Computed values

At the r²SCAN level, MgNa2Se4Si in #121 shows an E_form of -1.1 eV per atom.
According to r²SCAN, HfTi4C4P in I4/mmm has an E_form of -0.8 eV per atom.
According to r2SCAN+D3(BJ), hafnium niobium selenide (Hf2NbSe6) in #12 has an E_form of -1.3 eV per atom.
According to PET-OMat-S (machine-learned potential), Cr3Re4 in I4/mmm has an E_form of 0.1 eV per atom.
According to GGA-PBEsol, the Co-Rh compound CoRh in #62 has an E_form of 0.1 eV per atom.
According to PET-OMat-S (machine-learned potential), hafnium rhodium phosphide (HfRh2P2) in #164 has an E_form of -1.0 eV per atom.
At the PET-MAD-S 1.6 (machine-learned potential) level, potassium copper sulfide (K3CuS2) in #141 shows an E_form of -1.1 eV per atom.
At the GGA-PBEsol level, lithium magnesium tin selenide (Li2MgSnSe4) in #82 shows an E_form of -0.9 eV per atom.